a (010)-oriented NiCu$_{3}$ surface (Pmmm) (NiCu termination above 2 Cu and, on the other side, 2 Cu termination above NiCu) was studied in DFT-r2SCAN, where its mean surface energy equals 2.00 J/m² and its mean tensile surface stress averaged over directions equals 2.2 N/m.
Within DFT-r2SCAN, a (10$\bar{1}$0)-oriented Mn$_{2}$Ge surface (P6$_{3}$/mmc) (a half layer of MnGe termination above MnGe and 2 Mn and, on the other side, a half layer of MnGe termination above 2 Mn) is found to have a mean surface energy of 1.32 J/m² and a mean tensile surface stress averaged over directions of 1.6 N/m.
a (0001)-oriented CuGePSe surface (R3m) (P termination above Ge and, on the other side, Cu termination above Se) was studied in DFT-r2SCAN, where its mean surface energy equals 0.59 J/m² and its mean tensile surface stress averaged over directions equals -0.9 N/m.
Within DFT-r2SCAN, a (001)-oriented Sr$_{2}$Au$_{3}$Ga$_{4}$Si surface (P$\bar{4}$m2) (a half layer of Au termination above Sr and, on the other side, a half layer of Au termination above 2 Ga) is found to have a mean surface energy of 1.00 J/m² and a mean tensile surface stress averaged over directions of 0.4 N/m.
a (100)-oriented beta-PaH$_{3}$ surface (a half layer of H termination above Pa and, on the other side, a half layer of H termination above 2 H and Pa$_{3}$H$_{4}$) was studied in DFT-r2SCAN, where its mean surface energy equals 1.17 J/m² and its mean tensile surface stress averaged over directions equals 0.7 N/m.
The (001) surface of SmAu2Al2 (P4/nmm) (ending in Sm over Au and, on the other side, ending in Al over 2 Au) was studied in DFT-r2SCAN, where its mean surface energy equals 1.47 J/m² and its mean tensile surface stress averaged over directions equals 0.8 N/m.
The (10-10) surface of Ti2PtAuAl2 (P-6m2) (ending in half a plane of AuAl over 2 Ti and, on the other side, ending in half a plane of AuAl over PtAl) was studied in DFT-r2SCAN, where its mean surface energy equals 2.14 J/m² and its mean tensile surface stress averaged over directions equals 3.0 N/m.
a (001)-oriented NiSnTe surface (Pmn2$_{1}$) (Te termination above Sn and, on the other side, Ni termination above Sn) was studied in DFT-r2SCAN, where its mean surface energy equals 0.88 J/m² and its mean tensile surface stress averaged over directions equals 0.1 N/m.
Within DFT-r2SCAN, a (001)-oriented CoIr$_{3}$ surface (I4/mmm) (2 Ir termination above CoIr and, on the other side, CoIr termination above 2 Ir) is found to have a mean surface energy of 3.10 J/m² and a mean tensile surface stress averaged over directions of 3.8 N/m.
Within DFT-r2SCAN, a (11$\bar{2}$0)-oriented Ba$_{3}$Ga$_{3}$TaSi$_{2}$O$_{14}$ surface (P321) (2 Ba termination above 2 O and, on the other side, Ga termination above 2 O) is found to have a mean surface energy of 1.37 J/m² and a mean tensile surface stress averaged over directions of 0.1 N/m.
a (111)-oriented C$_{8}$H$_{4}$N$_{4}$O$_{2}$Pb surface (C222$_{1}$) (H termination above N and, on the other side, H termination above 2 N) was studied in r2SCAN+rVV10, where its mean surface energy equals 0.28 J/m², its filled surface states above valence top equals 0.43 eV and its mean tensile surface stress averaged over directions equals 0.1 N/m.
The (101) surface of Ca2Pt4Ga3Al (P-4m2) (ending in half a plane of Ca over PtAl and, on the other side, ending in half a plane of Ca over PtGa) was studied in DFT-r2SCAN, where its mean surface energy equals 1.26 J/m² and its mean tensile surface stress averaged over directions equals 1.3 N/m.
Within DFT-r2SCAN, the (111) surface of LiMgAuSn (F-43m) (ending in Li over Sn and, on the other side, ending in Mg over Au) is found to have a mean surface energy of 0.55 J/m² and a mean tensile surface stress averaged over directions of 2.6 N/m.
The (111) surface of ZrRuIrGa (F-43m) (ending in half a plane of Ru over Zr and, on the other side, ending in half a plane of Ru over Ga) was studied in DFT-r2SCAN, where its mean surface energy equals 2.64 J/m² and its mean tensile surface stress averaged over directions equals 2.6 N/m.
Within DFT-r2SCAN, a (110)-oriented V$_{8}$N surface (P4$_{2}$/mnm) (V termination above 2 V and, on the other side, V$_{4}$N$_{2}$ termination above V) is found to have a mean surface energy of 2.69 J/m² and a mean tensile surface stress averaged over directions of 2.5 N/m.
Within DFT-r2SCAN, the (211) surface of Y6Pt13Ga4 (Im-3m) (ending in 2 Pt over Pt and, on the other side, ending in 2 Y over 2 Pt) is found to have a mean surface energy of 1.68 J/m² and a mean tensile surface stress averaged over directions of 1.2 N/m.
Within r2SCAN+rVV10, a (11$\bar{1}$)-oriented Cd$_{2}$Ge$_{2}$As$_{3}$P surface (C2) (P termination above CdGe and, on the other side, As termination above Ge) is found to have a mean surface energy of 0.74 J/m² and a mean tensile surface stress averaged over directions of 0.9 N/m.
a (110)-oriented Zn$_{2}$GeSiAs$_{4}$ surface (I$\bar{4}$) (ZnSiAs$_{2}$ termination above ZnGeAs$_{2}$ and, on the other side, ZnGeAs$_{2}$ termination above ZnSiAs$_{2}$) was studied in DFT-r2SCAN, where its mean surface energy equals 0.74 J/m², its empty surface states below conduction bottom equals 0.44 eV and its mean tensile surface stress averaged over directions equals 0.8 N/m.
a (0001)-oriented HfZrN surface (P3m1) (Hf termination above N and, on the other side, Zr termination above N) was studied in DFT-r2SCAN, where its mean surface energy equals 2.12 J/m² and its mean tensile surface stress averaged over directions equals 1.5 N/m.
Within DFT-r2SCAN, a (0001)-oriented La$_{3}$Ni$_{13}$B$_{2}$ surface (P6/mmm) (2 Ni termination above La and, on the other side, 3 Ni termination above LaB$_{2}$) is found to have a mean surface energy of 1.72 J/m² and a mean tensile surface stress averaged over directions of 1.2 N/m.
a (111)-oriented CaRu$_{2}$Al$_{10}$ surface (Cmcm) (Ca$_{0.5}$Al (out of CaAl) termination above Al and, on the other side, 0.5 Ca (out of CaAl) termination above 2 Al, Al, Al, 2 Al, Al, Al, 2 Ru, Al, Al, 2 Al, Al, Al, 2 Al, CaAl and Al) was studied in DFT-r2SCAN, where its mean surface energy equals 1.64 J/m² and its mean tensile surface stress averaged over directions equals 1.2 N/m.
a (10$\bar{1}$1)-oriented NiAs-type TiAs surface (P6$_{3}$/mmc) (As termination above Ti and, on the other side, Ti termination above As) was studied in DFT-r2SCAN, where its mean surface energy equals 1.65 J/m² and its mean tensile surface stress averaged over directions equals 0.4 N/m.
Within r2SCAN+U, a (001)-oriented aeschynite-type YCrWO$_{6}$ surface (a half layer of YO$_{2}$ termination above O) is found to have a mean surface energy of 1.51 J/m², a filled surface states above valence top of 1.05 eV and a mean tensile surface stress averaged over directions of 0.5 N/m.
Within DFT-r2SCAN, the (311) surface of Co3S4 (Fd-3m) (ending in 2 S (out of 3 S) over S and, on the other side, ending in S (out of 3 S) over Co, 3 S and S) is found to have a mean surface energy of 1.12 J/m² and a mean tensile surface stress averaged over directions of 0.7 N/m.
Within DFT-r2SCAN, the (311) surface of CuMnCr4Se8 (F-43m) (ending in Se (out of 3 Se) over Cr, 3 Se and Se and, on the other side, ending in 2 Se (out of 3 Se) over Se) is found to have a mean surface energy of 0.70 J/m² and a mean tensile surface stress averaged over directions of 0.4 N/m.
Within DFT-r2SCAN, a (110)-oriented Ca$_{5}$Ag$_{2}$Ga surface (I4/mcm) (2 Ca termination above Ca$_{2}$Ga$_{2}$ and, on the other side, Ag termination above Ca$_{4}$Ag$_{2}$) is found to have a mean surface energy of 0.73 J/m² and a mean tensile surface stress averaged over directions of 0.3 N/m.
a (103)-oriented La$_{2}$Y$_{2}$Sn$_{2}$O surface (I4/mmm) (YO termination above Sn and, on the other side, Sn termination above La) was studied in DFT-r2SCAN, where its mean surface energy equals 1.10 J/m² and its mean tensile surface stress averaged over directions equals 0.8 N/m.
The (0001) surface of MgMnIn4Se8 (R3m) (ending in 2.5 Se (out of 4 Se) over 3 In and, on the other side, ending in 1.5 Se (out of 4 Se) over In) was studied in r2SCAN+rVV10, where its mean surface energy equals 0.76 J/m² and its mean tensile surface stress averaged over directions equals 0.2 N/m.
a (0001)-oriented HfZrSbP surface (P6$_{3}$mc) (a half layer of Sb termination above Zr and, on the other side, a half layer of Sb termination above Hf) was studied in DFT-r2SCAN, where its mean surface energy equals 1.74 J/m² and its mean tensile surface stress averaged over directions equals 2.9 N/m.
Within DFT-r2SCAN, a (001)-oriented ordered In$_{0.75}$Al$_{0.25}$N surface (Cm) (In termination above N and N and, on the other side, In termination above N) is found to have a mean surface energy of 2.14 J/m² and a mean tensile surface stress averaged over directions of 1.1 N/m.
Within DFT-r2SCAN, the (111) surface of B2 ScAg (Pm-3m) (ending in Ag over Sc and, on the other side, ending in Sc over Ag) is found to have a mean surface energy of 1.37 J/m² and a mean tensile surface stress averaged over directions of 0.8 N/m.
The (10-10) surface of TmAuIn (P-62m) (ending in In over Au and, on the other side, ending in TmAuIn over In) was studied in DFT-r2SCAN, where its mean surface energy equals 1.36 J/m² and its mean tensile surface stress averaged over directions equals 1.4 N/m.